Ni2SbTe (Pbcm) / DFT (r2SCAN) / electronic density of states at the Fermi level N(E_F) 0.51 per eV per atom
MgS (R3m) / DFT (r2SCAN) / band gap E_g neglecting spin-orbit coupling (r2SCAN) 4.14 eV
Pd6ZrCa (P4/mmm) / DFT (r2SCAN) / nearest-neighbour spacing d(Pd–Pd) 2.79 Å / minimum zirconium–palladium bond distance d_min 2.79 Å / minimum calcium–palladium bond distance d_min 2.86 Å
AuPdY2 (P4/mmm) / DFT (r2SCAN) / mean Bader charge on yttrium atoms 1.69 e / mean Bader charge on palladium atoms -1.68 e / mean Bader charge on gold atoms -1.70 e